First-principles data

At the revTPSS level, ZrMoN2 [P4/mmm] shows a mean atomic volume of 11.1 Å³ per atom.